* an isolated pair of neutral Al and Rb atoms, lowest electronic state found, relative to the separate atoms: scalar-relativistic ωB97M-V (remark: not checked against measurements) interaction potential at an internuclear distance of 1.8 Å 6.812 eV, interaction potential at an internuclear distance of 2 Å 3.701 eV, interaction potential at an internuclear distance of 2.2 Å 1.947 eV, interaction potential at an internuclear distance of 2.4 Å 0.908 eV, interaction potential at an internuclear distance of 2.6 Å 0.308 eV, interaction potential at an internuclear distance of 2.8 Å -0.006 eV
* ruthenium monosilicide [Pm-3m, cubic], O in an interstitial position (O_i), p(H2O) = p(H2) = 1 bar, assuming no compound formation: PBEsol on rescaled r2SCAN geometries (remark: not checked against measurements) log10 of the oxygen solubility (atoms per host atom) at 100 °C -56.6, log10 of the oxygen solubility (atoms per host atom) at 400 °C -32.0, log10 of the oxygen solubility (atoms per host atom) at 800 °C -20.4
* HfO2(-111) (monoclinic, clean surface), one impact of a neutral 5 eV H atom, incident along the normal, aimed at a point 0.1 Å from the highest Hf atom, on a line that passes 1.69 Å from O at the top and 0.10 Å from Hf 0.9 Å below the top, slab at 0 K, depths below the host's highest atom, negative above it: r2SCAN molecular dynamics (remark: one trajectory, not a mean) E_kin of the projectile at 0.3 fs 5.03 eV, E_kin of the projectile at 2.3 fs 5.08 eV, E_kin of the projectile at 4.3 fs 5.18 eV, E_kin of the projectile at 6.3 fs 4.87 eV, E_kin of the projectile at 9.2 fs 0.06 eV, E_kin of the projectile at 10 fs 1.21 eV
* the bcc Mo(110) / 1 atomic plane of rock-salt TiN(001) / bcc Mo(110) junction, listed from the bottom up, matched at 7:5:7 surface cells, strained by up to 2.6%, each crystal's close-packed rows turned from the last one's by 9° then 9°: r2SCAN (remark: this method missed its lab check; an idealized interface; a layer is distorted or partly rebuilt) adhesion energy per unit area at the upper Mo/TiN interface 2.89 J m⁻²
* an isolated pair of neutral Co and Sn atoms, lowest electronic state found, spin-unrestricted: scalar-relativistic LDA (remark: unlike r2SCAN's) net number of unpaired spins at a separation of 0.5 Å 1, net number of unpaired spins at a separation of 0.7 Å 1
* a single Mo adatom on bare ZrN(100), unreacted with the surface: RPBE (remark: the same calculation in r2SCAN+rVV10 missed its lab check) binding energy relative to the free atom (positive = bound) 2.41 eV
* selenium–lead neutral-atom pair in isolation, in the lowest electronic state located: scalar-relativistic r2SCAN energy of the next electron configuration found above the lowest at 0.9 Å separation 0.93 eV
* 2% biaxially compressed free-standing ML 2H-WSe2 containing one C_Se defect: dielectric-dependent range-separated hybrid r2SCAN most positive stable charge state 0.00 e, lowest stable charge state -1 e